First-principles data

Ga₂Sr₃Se₆ [I4/mmm] was studied in DFT-HSE06, where its computed energy band gap equals 0.00 eV.
Within PET-OMAD-S (machine-learned potential), ordered MgS₀.₅Te₀.₅ [R3̄m] is found to have a lowest Γ-point phonon frequency excluding acoustic modes (imaginary reported as negative) of 74.73 cm⁻¹.
BaB₂HfO₆ [R3̄] was studied in MACE-MPA-0+D3(BJ) (machine-learned potential) (remark: without LO-TO splitting), where its ω_max(Γ) equals 1204 cm⁻¹.
Ag₂SrSiS₄ [I222] was studied in DFT-PBEsol, where its mean atomic volume equals 21.1 Å3/atom.
Within optB86b-vdW, niobium disulfide (NbS₂) [P6₃/mmc] is found to have a D(E) averaged from about 0.4 eV below to about 0.4 eV above EF of 0.605 states/eV per atom.
InB3As4 [R3m] (at 10 GPa) was studied in PBEsol+SOC, where its D(E) averaged from about 0.2 eV below to about 0.2 eV above EF equals 0.202 states/eV per atom.
TaNbW8Mo2 [P-1] was studied in r2SCAN+SOC (remark: doubtful: it includes the strain energy of another functional's geometry), where its formation energy from the elements equals -0.06 eV/atom.
Within DFT-r2SCAN, MgCu2SiSeTe3 [Cm] (remark: doubtful) is found to have an electron band mass of 0.35 mₑ.